DFT results

crystal  system  theory  remark  result
Ti solute at the Cu(111)∥BLG coincidence-lattice interface  one solute atom per 0.66 nm², matched at 12:13 surface cells, rotated by 16.1°, graphene strained by -1.5% and -1.5%  r²SCAN+rVV10  not checked against measurements; an idealized interface, with no sites tried inside the graphene  solute free-surface segregation energy, Cu fracture surface vs bulk Cu substitutional site (negative if favourable) -0.02 eV
Zn at the Σ9 (114)[1-10] symmetric tilt grain boundary in fcc Cu  one solute atom per 1.08 nm²  DFT-r2SCAN  not checked against measurements  FS segregation energy with the solute in its most stable site on either fracture surface, substitutional site in bulk Cu as zero (negative = bound) -0.30 eV
Ir at the coincidence interface of Cu(111) with N-terminated TiN(111)  one solute atom per 0.66 nm², matched at 4:3 surface cells, rotated by 30°, TiN strained by -2.4% and -2.4%  DFT-r2SCAN  not checked against measurements; an idealized interface, with no sites tried inside the TiN  free-surface segregation energy of a substitutional solute in bulk copper, segregated to the TiN fracture surface (negative if bound) 1.79 eV
Mo at the coincidence interface of Cu(111) with Si-terminated 3C-SiC(111)  one solute atom per 0.72 nm², matched at 13:9 surface cells, rotated by 13.9°, SiC strained by -1.4% and -1.4%  DFT-r2SCAN  not checked against measurements; an idealized interface, with no sites tried inside the SiC; the conductor would break within itself first; includes a transfer of charge that parted faces wouldn't have  free-surface segregation energy of a substitutional solute in bulk copper, segregated to the SiC fracture surface (negative if bound) -0.59 eV
Si at the coincidence interface of Cu(111) with Ti(0001)  one solute atom per 0.66 nm², matched at 4:3 surface cells, rotated by 30°, Ti strained by -0.6% and -0.6%  DFT-r2SCAN  not checked against measurements; an idealized interface, with no sites tried inside the Ti; the conductor would break within itself first  solute free-surface segregation energy, Cu fracture surface vs bulk Cu substitutional site (negative if favourable) -0.45 eV